First-principles data

Within r²SCAN, tetragonal ScZr3Sn2 intermetallic (space group P-4m2, #115) is found to have a formation energy from the elements of -0.52 eV/atom.